{"compound": "Be3Nb", "space_group": "R-3m", "system": "(0001) facet", "method": "r2SCAN+rVV10", "surface energy per unit area [J/m²]": 2.94}
{"compound": "Hf4N12TaZr7", "space_group": "C2/m", "method": "r²SCAN", "volume per atom [Å3/atom]": 11.8}
{"compound": "Mg2Nb3O20Pb4Sb", "space_group": "Pc", "method": "HSE06", "calculated band-gap energy [eV]": 0.82}
{"compound": "Ge3Mo2Si", "space_group": "P4mm", "method": "r²SCAN", "G-modulus [GPa]": 161, "modulus of elasticity in tension [GPa]": 375}
{"compound": "BaK2Na4O6Sr2", "space_group": "P-3m1", "method": "r2SCAN+rVV10", "calculated density [g/cm3]": 3.77, "crystal binding energy relative to isolated atoms [eV per atom]": 3.91}
{"compound": "AsSnV3W13", "space_group": "I4mm", "method": "r²SCAN", "remark": "the magnetic order is undecided", "largest local moment [μ_B]": 1.02, "volume magnetization μ0M [T]": 0.06, "modulus of the electron spin polarization P(EF) [%]": 8, "FM stabilisation energy against the most favourable competing order [meV per magnetic atom]": 0.0}
{"compound": "CdF5Pm", "space_group": "P-1", "system": "(001) facet", "method": "r2SCAN+rVV10", "remark": "4f levels left out", "valence band maximum below the vacuum level [eV]": 8.31}
{"compound": "LiCa2YSeS3", "space_group": "Pnma", "method": "r²SCAN", "G-modulus [GPa]": 34, "modulus of elasticity in tension [GPa]": 82}
{"compound": "Dy5Co(BO3)6", "space_group": "P-3", "method": "r²SCAN", "bulk modulus B [GPa]": 162}
{"compound": "La2O7Po2", "space_group": "Fd-3m", "method": "r²SCAN", "volume per atom [Å3/atom]": 15.9}
{"compound": "O40PbRb16Ti15", "space_group": "Cm", "system": "neutral oxygen vacancy", "method": "r2SCAN+U", "M_tot(with vacancy) − M_tot(pristine) [μ_B]": 0.00}
{"compound": "Pt3Te8", "space_group": "R-3", "system": "(11-20) facet", "method": "r2SCAN+rVV10", "work function [eV]": 4.68}
{"compound": "GaGe2Ni2", "space_group": "P3m1", "method": "r²SCAN", "calculated band-gap energy [eV]": 0.00}
{"compound": "Sr2SnO3", "space_group": "P21/c", "method": "r²SCAN", "magnetic moment [μ_B/atom]": 0.00}
{"compound": "AgOTeY", "space_group": "P4/nmm", "method": "r²SCAN", "bulk modulus B [GPa]": 77}
{"compound": "As7In23MoSeTe24", "space_group": "Cm", "method": "r2SCAN+rVV10", "remark": "the magnetic order is undecided", "magnetic moment [μ_B/atom]": 0.07}
{"compound": "α-O3SiSr", "method": "r2SCAN (on a learned potential's structures, which DFT didn't relax again where its forces were small, with any size correction from that potential's own relaxations)", "3D migration barrier of interstitial H [eV]": 0.97}
{"compound": "Ba3Ir4Zn4", "space_group": "I-43m", "method": "r²SCAN", "G-modulus [GPa]": 41, "modulus of elasticity in tension [GPa]": 106}
{"compound": "Ti6ON2", "space_group": "P-31m", "system": "interstitial He", "method": "r²SCAN", "binding energy (BE) of one additional He atom [eV]": -2.56, "relaxation volume of one He interstitial [Å3]": 3.8, "change in total cell magnetisation on addition of one helium atom [μ_B]": 0.00}
{"compound": "Al2B6Ir8Ni13", "space_group": "Fm-3m", "method": "r²SCAN", "remark": "the magnetic order is undecided", "magnetic moment [μ_B/atom]": 0.00}
{"compound": "Au2Cd2O7", "space_group": "Fd-3m", "method": "r²SCAN", "bulk modulus B [GPa]": 170}
{"compound": "GeLa", "space_group": "Cmcm", "method": "r²SCAN", "magnetic moment [μ_B/atom]": 0.00}
{"compound": "BrCl4Cs3Tb2Te2", "space_group": "Pmmn", "method": "r2SCAN+rVV10", "energy of the next band above the CBM at the same k-point, relative to the CBM [eV]": 0.02, "smallest energy separation to the next band among states near the valence band maximum [eV]": 0.00, "mh* along the lightest direction [m₀]": 0.30, "splitting between the spin-up and spin-down valence band maxima [eV]": 0.00, "VB1–VB2 splitting at the VBM [eV]": 0.01}
{"compound": "As2BaNiO7", "space_group": "P2_1/c", "system": "(011) facet, on: cation", "method": "r2SCAN+U", "energy change upon CO adsorption on a metal or metalloid ion [eV]": -0.57, "energy change upon H2O adsorption on a metal or metalloid ion [eV]": -1.01, "CO adsorption energy minus H2O adsorption energy on a metal/metalloid cation [eV]": 0.44}
{"compound": "RbKLi2Mn4As4", "space_group": "Cm", "method": "r²SCAN", "G-modulus [GPa]": 15, "modulus of elasticity in tension [GPa]": 37}
{"compound": "CTaZr", "space_group": "F-43m", "method": "r²SCAN", "E_form [eV per atom]": -0.58}
{"compound": "Cd2F4Pb3S3", "space_group": "C2", "system": "(10-3) facet", "method": "r²SCAN", "surface energy per unit area [J/m²]": 0.40}
{"compound": "ISY", "space_group": "R3m", "system": "substitutional fluorine impurity at the sulfur site", "method": "the study of a defect in HSE06 (in r2SCAN+rVV10's lattice)", "HSE06 fluorine donor ionization energy [eV]": 0.55, "defect acceptor ionization energy EA − EV calculated with HSE06 [eV]": 3.76, "depth of the deepest CTL from the closest band edge (HSE06 hybrid functional) [eV]": 0.55}
{"compound": "C37W35", "space_group": "Cm", "system": "(20-1) facet", "method": "r²SCAN", "surface energy per unit area [J/m²]": 3.69}
{"compound": "S3ScSeSiTl", "space_group": "P2_12_12_1", "method": "r²SCAN", "volume per atom [Å3/atom]": 24.1}
{"compound": "M-type GdO4Ta", "space_group": "C2/c", "system": "neutral oxygen vacancy, at the O-rich extreme", "method": "r²SCAN", "E_f [eV]": 6.35}
{"compound": "ErRe2", "space_group": "P6_3/mmc", "method": "r²SCAN", "remark": "4f moments left out", "magnetic moment [μ_B/atom]": 0.00}